* low-density a-InGaZnO4 model with ρ = 5.24 g·cm⁻³, Zn atom (with a share of the trapped electrons; neighbours O at 2.05, 2.05 and 2.08 Å; nearest metal Ga at 2.59 Å; 1.52 Å from the defect) at an O vacancy with one H 2.4 Å away (charge -1; as H on metal; the missing O was bonded to 1 Ga and 2 Zn; the metals nearest to the vacant site are Zn at 1.5 Å, Ga at 1.6 Å, Zn at 1.6 Å, Zn at 3.5 Å and Ga at 3.6 Å): r2SCAN (remark: not checked against measurements; a learned potential made the glass; metals trap two of the electrons, and in HSE06 such forms are almost never as stable as charge +1; without the cell's charged background, about 0.2 eV higher per unit of positive charge; with the core hole its sign may differ) Zn 1s binding energy shift without final-state effects, relative to the Zn average in the defect-free film 0.48 eV, initial-state contribution to the Zn 1s binding energy shift, referenced to the same atom with no defect present 0.93 eV
* amorphous Ga-Zn-O with Ga:Zn = 1:5, Zn atom (bonded to 4 O; to 5 O without the defect; 2.40 Å from the defect) at an O vacancy holding one H (charge +1; as H on metal; the missing O was bonded to 5 Zn; nearest metals Zn at 2.1 Å, Zn at 2.1 Å, Zn at 2.4 Å, Zn at 2.4 Å and Zn at 2.8 Å): r2SCAN (remark: not checked against measurements; a learned potential made the glass; without the cell's charged background, about 0.2 eV higher per unit of positive charge; with the core hole its sign may differ) Zn 1s binding energy shift without final-state effects, relative to the Zn average in the defect-free film 0.28 eV, initial-state contribution to the Zn 1s binding energy shift, referenced to the same atom with no defect present 0.55 eV
* amorphous Ga-Zn-O with Ga:Zn = 1:1, Zn atom (bonded to 5 O; to 4 O without the defect; 3.48 Å from the defect) at an O vacancy (charge 0; the missing O was bonded to 2 Ga and 1 Zn; nearest metals Zn at 1.5 Å, Ga at 1.6 Å, Ga at 2.5 Å, Zn at 3.0 Å and Ga at 3.3 Å): r2SCAN (remark: not checked against measurements; a learned potential made the glass; with the core hole its sign may differ) Zn 1s binding energy shift without final-state effects, relative to the Zn average in the defect-free film 0.23 eV, initial-state contribution to the Zn 1s binding energy shift, referenced to the same atom with no defect present 0.53 eV
* non-crystalline In–Ga–Zn oxide with [In]:[Ga]:[Zn] = 3:1:1, Zn atom (bonded to 4 O; 3.32 Å from the defect) at an O vacancy (charge +2; the missing O was bonded to 2 In and 1 Ga; nearest metals Ga at 2.1 Å, In at 2.2 Å, In at 2.3 Å, In at 3.2 Å and Zn at 3.3 Å): r2SCAN (remark: not checked against measurements; a learned potential made the glass; includes a lasting rearrangement of the glass; without the cell's charged background, about 0.2 eV higher per unit of positive charge; with the core hole its sign may differ) Zn 1s binding energy shift without final-state effects, relative to the Zn average in the defect-free film 0.25 eV, initial-state contribution to the Zn 1s binding energy shift, referenced to the same atom with no defect present -0.07 eV
* amorphous In-Zn oxide (In:Zn = 1:5), Zn atom (bonded to 4 O; 2.17 Å from the defect) at an O vacancy holding one H (charge +1; as H on metal; the missing O was bonded to 4 Zn; nearest metals Zn at 1.9 Å, Zn at 2.0 Å, Zn at 2.2 Å, Zn at 2.3 Å and Zn at 2.7 Å): r2SCAN (remark: not checked against measurements; a learned potential made the glass; without the cell's charged background, about 0.2 eV higher per unit of positive charge; with the core hole its sign may differ) Zn 1s binding energy shift without final-state effects, relative to the Zn average in the defect-free film 0.06 eV, initial-state contribution to the Zn 1s binding energy shift, referenced to the same atom with no defect present -0.06 eV
* non-crystalline In–Ga–Zn oxide with [In]:[Ga]:[Zn] = 5:1:3, Zn atom (neighbours O at 1.94, 1.94 and 1.98 Å; H at 1.62 Å; nearest metal Zn at 2.85 Å; 1.62 Å from the defect) at an O vacancy holding one H (charge -1; as H on metal; the missing O was bonded to 2 In and 2 Zn; nearest metals In at 1.7 Å, In at 2.0 Å, Zn at 2.3 Å, Zn at 2.9 Å and Ga at 3.6 Å): r2SCAN (remark: not checked against measurements; a learned potential made the glass; it may ionize in a larger cell; metals trap two of the electrons, and in HSE06 such forms are almost never as stable as charge +1; without the cell's charged background, about 0.2 eV higher per unit of positive charge; with the core hole its sign may differ) Zn 1s binding energy shift without final-state effects, relative to the Zn average in the defect-free film 0.55 eV, initial-state contribution to the Zn 1s binding energy shift, referenced to the same atom with no defect present 0.68 eV
* non-crystalline In–Ga–Zn oxide with [In]:[Ga]:[Zn] = 1:2:1, Zn atom (bonded to 4 O; 3.43 Å from the defect) at interstitial H (charge +1; as a hydroxyl; nearest metals Zn at 2.3 Å, In at 2.4 Å, Ga at 2.6 Å, In at 2.6 Å and Ga at 2.8 Å): r2SCAN (remark: not checked against measurements; a learned potential made the glass; without the cell's charged background, about 0.2 eV higher per unit of positive charge; with the core hole its sign may differ) Zn 1s binding energy shift without final-state effects, relative to the Zn average in the defect-free film 0.24 eV, initial-state contribution to the Zn 1s binding energy shift, referenced to the same atom with no defect present 0.02 eV
* amorphous In-Zn-O with In:Zn = 1:3, Zn atom (bonded to 4 O; 3.45 Å from the defect) at interstitial H (charge -1; as a hydroxyl; nearest metals Zn at 2.3 Å, Zn at 2.4 Å, Zn at 2.5 Å, Zn at 2.5 Å and Zn at 2.5 Å): r2SCAN (remark: not checked against measurements; a learned potential made the glass; it may ionize in a larger cell; metals trap two of the electrons, and in HSE06 such forms are almost never as stable as charge +1; without the cell's charged background, about 0.2 eV higher per unit of positive charge; with the core hole its sign may differ) Zn 1s binding energy shift without final-state effects, relative to the Zn average in the defect-free film -0.12 eV, initial-state contribution to the Zn 1s binding energy shift, referenced to the same atom with no defect present 0.06 eV
* non-crystalline In–Ga–Zn oxide with [In]:[Ga]:[Zn] = 1:3:2, Zn atom (neighbours O at 1.95, 1.99 and 2.19 Å; H at 1.57 Å; nearest metal Ga at 2.84 Å; 1.57 Å from the defect) at an O vacancy holding one H (charge -1; as H on metal; the missing O was bonded to 2 Ga and 1 Zn; nearest metals Ga at 1.5 Å, Ga at 1.6 Å, Zn at 2.0 Å, Ga at 3.5 Å and Zn at 3.5 Å): r2SCAN (remark: not checked against measurements; a learned potential made the glass; metals trap two of the electrons, and in HSE06 such forms are almost never as stable as charge +1; without the cell's charged background, about 0.2 eV higher per unit of positive charge; with the core hole its sign may differ) Zn 1s binding energy shift without final-state effects, relative to the Zn average in the defect-free film 0.34 eV, initial-state contribution to the Zn 1s binding energy shift, referenced to the same atom with no defect present 0.08 eV
* amorphous In-Zn-O with In:Zn = 5:1, Zn atom (bonded to 5 O; to 4 O without the defect; 3.92 Å from the defect) at an O vacancy (charge +2; the missing O was bonded to 4 In; nearest metals In at 2.0 Å, In at 2.5 Å, In at 2.9 Å, In at 3.0 Å and Zn at 3.2 Å): r2SCAN (remark: not checked against measurements; a learned potential made the glass; includes a lasting rearrangement of the glass; without the cell's charged background, about 0.2 eV higher per unit of positive charge; with the core hole its sign may differ) Zn 1s binding energy shift without final-state effects, relative to the Zn average in the defect-free film -0.69 eV, initial-state contribution to the Zn 1s binding energy shift, referenced to the same atom with no defect present -0.36 eV
* amorphous In-Zn oxide (In:Zn = 1:2), Zn atom (bonded to 4 O; 2.75 Å from the defect) at an O vacancy holding two H (charge +2; as one H on metal and a hydroxyl; the missing O was bonded to 1 In and 3 Zn; nearest metals Zn at 1.7 Å, In at 1.9 Å, Zn at 2.2 Å, Zn at 2.7 Å and In at 3.3 Å): r2SCAN (remark: not checked against measurements; a learned potential made the glass; without the cell's charged background, about 0.2 eV higher per unit of positive charge; with the core hole its sign may differ) Zn 1s binding energy shift without final-state effects, relative to the Zn average in the defect-free film 0.13 eV, initial-state contribution to the Zn 1s binding energy shift, referenced to the same atom with no defect present 0.11 eV
* non-crystalline In–Ga–Zn oxide with [In]:[Ga]:[Zn] = 2:1:3, Zn atom (bonded to 4 O; 3.12 Å from the defect) at an O vacancy (charge +2; the missing O was bonded to 2 In and 1 Zn; nearest metals Zn at 2.1 Å, In at 2.4 Å, In at 2.8 Å, Zn at 3.1 Å and Zn at 3.1 Å): r2SCAN (remark: not checked against measurements; a learned potential made the glass; includes a lasting rearrangement of the glass; without the cell's charged background, about 0.2 eV higher per unit of positive charge; with the core hole its sign may differ) Zn 1s binding energy shift without final-state effects, relative to the Zn average in the defect-free film 0.12 eV, initial-state contribution to the Zn 1s binding energy shift, referenced to the same atom with no defect present 0.41 eV
* non-crystalline In–Ga–Zn oxide with [In]:[Ga]:[Zn] = 3:1:2, Zn atom (bonded to 3 O; to 4 O without the defect; 1.66 Å from the defect) at an O vacancy (charge 0; the missing O was bonded to 1 In and 2 Zn; nearest metals Zn at 1.7 Å, Zn at 1.8 Å, In at 1.8 Å, In at 3.2 Å and Ga at 3.5 Å): r2SCAN (remark: not checked against measurements; a learned potential made the glass; with the core hole its sign may differ) Zn 1s binding energy shift without final-state effects, relative to the Zn average in the defect-free film 0.74 eV, initial-state contribution to the Zn 1s binding energy shift, referenced to the same atom with no defect present 1.12 eV
* amorphous In-Zn oxide (In:Zn = 2:1), Zn atom (bonded to 5 O; 3.79 Å from the defect) at an O vacancy holding one H (charge +1; as H on metal; the missing O was bonded to 3 In and 1 Zn; nearest metals In at 2.0 Å, Zn at 2.2 Å, In at 2.2 Å, In at 2.7 Å and Zn at 3.3 Å): r2SCAN (remark: not checked against measurements; a learned potential made the glass; without the cell's charged background, about 0.2 eV higher per unit of positive charge; with the core hole its sign may differ) Zn 1s binding energy shift without final-state effects, relative to the Zn average in the defect-free film -0.23 eV, initial-state contribution to the Zn 1s binding energy shift, referenced to the same atom with no defect present 0.05 eV
* amorphous Ga-Zn oxide (Ga:Zn = 1:2), Zn atom (bonded to 4 O; 3.74 Å from the defect) at an O vacancy with one H 3.9 Å away (charge -1; as H on metal; the missing O was bonded to 1 Ga and 3 Zn; the metals nearest to the vacant site are Zn at 1.5 Å, Zn at 1.6 Å, Zn at 1.8 Å, Zn at 2.0 Å and Zn at 3.3 Å): r2SCAN (remark: not checked against measurements; a learned potential made the glass; metals trap two of the electrons, and in HSE06 such forms are almost never as stable as charge +1; without the cell's charged background, about 0.2 eV higher per unit of positive charge; with the core hole its sign may differ) Zn 1s binding energy shift without final-state effects, relative to the Zn average in the defect-free film 0.06 eV, initial-state contribution to the Zn 1s binding energy shift, referenced to the same atom with no defect present 0.07 eV
* non-crystalline In–Ga–Zn oxide with [In]:[Ga]:[Zn] = 5:1:6, Zn atom (bonded to 4 O; 3.75 Å from the defect) at an O vacancy holding two H (charge +2; as one H on metal and a hydroxyl; the missing O was bonded to 2 In and 1 Ga; nearest metals Ga at 1.8 Å, In at 2.3 Å, In at 2.4 Å, Zn at 3.4 Å and Zn at 3.7 Å): r2SCAN (remark: not checked against measurements; a learned potential made the glass; without the cell's charged background, about 0.2 eV higher per unit of positive charge; with the core hole its sign may differ) Zn 1s binding energy shift without final-state effects, relative to the Zn average in the defect-free film -0.26 eV, initial-state contribution to the Zn 1s binding energy shift, referenced to the same atom with no defect present -0.04 eV